First-principles data

We ran r²SCAN on substitutional Hf on the Ga site (Hf_Ga) in zinc-blende GaAs (charge +1, atom: As with 4 Ga at 2.45 to 2.46 Å, 4.7 Å from the defect) and found that its ground-state partial charge on arsenic from Bader analysis is -0.66 e and its Bader charge difference Δq of As (defective minus pristine crystal) is 0.01 e.